At the HSE06 hybrid DFT level, holes in Sr2NdTaO6 [P21/c] (remark: The holes are so heavy that they may hop rather than move in bands, which the calculation assumes) shows a thermopower at 600 K for a doping level of 1e+18 cm⁻³ of 839 μV K⁻¹, a thermopower at 600 K for a doping level of 1e+19 cm⁻³ of 641 μV K⁻¹, a thermopower at 600 K for a doping level of 1e+20 cm⁻³ of 442 μV K⁻¹ and a thermopower at 600 K for a doping level of 1e+21 cm⁻³ of 244 μV K⁻¹.

At the HSE06+SOC level, CB electrons in InGaO2 [R-3m, rhombohedral] shows a thermopower at 600 K for a doping level of 1e+18 cm⁻³ of 93 μV K⁻¹, a thermopower at 600 K for a doping level of 1e+19 cm⁻³ of 68 μV K⁻¹, a thermopower at 600 K for a doping level of 1e+20 cm⁻³ of -131 μV K⁻¹ and a thermopower at 600 K for a doping level of 1e+21 cm⁻³ of -74 μV K⁻¹.

At the HSE06+SOC level, hole carriers in Sr2Zn(OH)6 [P21/c, monoclinic] shows a thermopower at 600 K for a doping level of 1e+18 cm⁻³ of 759 μV K⁻¹, a thermopower at 600 K for a doping level of 1e+19 cm⁻³ of 560 μV K⁻¹, a thermopower at 600 K for a doping level of 1e+20 cm⁻³ of 362 μV K⁻¹ and a thermopower at 600 K for a doping level of 1e+21 cm⁻³ of 165 μV K⁻¹.

According to r2SCAN+SOC, CB electrons in CdAs2 [I4122, tetragonal] (remark: The undoped crystal's own electrons and holes change the coefficient by 10 μV/K or more up to 10¹⁸ per cm³ at 900 K, and the second set's often at heavier doping and lower temperature too. Those values hang on the gap, and on giving electrons and holes the same relaxation time. r2SCAN usually makes a gap too narrow. HSE06 gives these bands a gap of 0.93 eV) has a thermopower at 600 K for a doping level of 1e+18 cm⁻³ of -456 μV K⁻¹, a thermopower at 600 K for a doping level of 1e+19 cm⁻³ of -267 μV K⁻¹ and a thermopower at 600 K for a doping level of 1e+20 cm⁻³ of -109 μV K⁻¹.

According to HSE06+SOC, holes in Mg3Nb2O8 [Cmce] (remark: The holes are so heavy that they may hop rather than move in bands, which the calculation assumes) has a thermopower at 600 K for a doping level of 1e+18 cm⁻³ of 790 μV K⁻¹, a thermopower at 600 K for a doping level of 1e+19 cm⁻³ of 592 μV K⁻¹, a thermopower at 600 K for a doping level of 1e+20 cm⁻³ of 394 μV K⁻¹ and a thermopower at 600 K for a doping level of 1e+21 cm⁻³ of 196 μV K⁻¹.

According to HSE06+SOC, hole carriers in Ag3SiF7 [Cm, monoclinic] (remark: The holes are so heavy that they may hop rather than move in bands, which the calculation assumes) has a thermopower at 600 K for a doping level of 1e+18 cm⁻³ of 801 μV K⁻¹, a thermopower at 600 K for a doping level of 1e+19 cm⁻³ of 603 μV K⁻¹, a thermopower at 600 K for a doping level of 1e+20 cm⁻³ of 404 μV K⁻¹ and a thermopower at 600 K for a doping level of 1e+21 cm⁻³ of 208 μV K⁻¹.

At the HSE06+SOC level, holes in Mg5ZnO6 [C2/m] shows a thermopower at 600 K for a doping level of 1e+18 cm⁻³ of 700 μV K⁻¹, a thermopower at 600 K for a doping level of 1e+19 cm⁻³ of 502 μV K⁻¹, a thermopower at 600 K for a doping level of 1e+20 cm⁻³ of 310 μV K⁻¹ and a thermopower at 600 K for a doping level of 1e+21 cm⁻³ of 160 μV K⁻¹.

According to HSE06+SOC, hole carriers in Ga2MoO6 [P42/mnm, tetragonal] has a thermopower at 600 K for a doping level of 1e+18 cm⁻³ of 652 μV K⁻¹, a thermopower at 600 K for a doping level of 1e+19 cm⁻³ of 454 μV K⁻¹, a thermopower at 600 K for a doping level of 1e+20 cm⁻³ of 260 μV K⁻¹ and a thermopower at 600 K for a doping level of 1e+21 cm⁻³ of 99 μV K⁻¹.

At the r2SCAN+SOC level, CB electrons in AuAlS2 [R-3m, rhombohedral] shows a thermopower at 600 K for a doping level of 1e+18 cm⁻³ of -546 μV K⁻¹, a thermopower at 600 K for a doping level of 1e+19 cm⁻³ of -349 μV K⁻¹, a thermopower at 600 K for a doping level of 1e+20 cm⁻³ of -164 μV K⁻¹ and a thermopower at 600 K for a doping level of 1e+21 cm⁻³ of -48 μV K⁻¹.

According to r2SCAN+SOC, CB electrons in orthorhombic Sr2Ge (remark: The undoped crystal's own electrons and holes change the coefficient by 10 μV/K or more up to 10¹⁹ per cm³ at 900 K, and the second set's often at heavier doping and lower temperature too. Those values hang on the gap, and on giving electrons and holes the same relaxation time. r2SCAN usually makes a gap too narrow. HSE06 gives these bands a gap of 0.82 eV) has a thermopower at 600 K for a doping level of 1e+18 cm⁻³ of -449 μV K⁻¹, a thermopower at 600 K for a doping level of 1e+19 cm⁻³ of -261 μV K⁻¹, a thermopower at 600 K for a doping level of 1e+20 cm⁻³ of -113 μV K⁻¹ and a thermopower at 600 K for a doping level of 1e+21 cm⁻³ of -84 μV K⁻¹.

According to r2SCAN+SOC, CB electrons in LiLa4AuO8 [Cmmm, orthorhombic] has a thermopower at 600 K for a doping level of 1e+18 cm⁻³ of -661 μV K⁻¹, a thermopower at 600 K for a doping level of 1e+19 cm⁻³ of -463 μV K⁻¹, a thermopower at 600 K for a doping level of 1e+20 cm⁻³ of -265 μV K⁻¹ and a thermopower at 600 K for a doping level of 1e+21 cm⁻³ of -78 μV K⁻¹.

At the HSE06+SOC level, CB electrons in NaLi2PO4 [Pnma, orthorhombic] shows a thermopower at 600 K for a doping level of 1e+18 cm⁻³ of -511 μV K⁻¹, a thermopower at 600 K for a doping level of 1e+19 cm⁻³ of -315 μV K⁻¹ and a thermopower at 600 K for a doping level of 1e+20 cm⁻³ of -138 μV K⁻¹.